Calculated properties

crystal & case & theory & remark & metastable transition level ε(4+/3+) measured from the VBM [eV] \\
\hline
monoclinic HfO$_2$ & $\mathrm{C_{O}}$-$\mathrm{Ca_{Hf}}$ complex & r2SCAN & the host may rearrange around C_O–Ca_Hf(+4) & 2.29 \\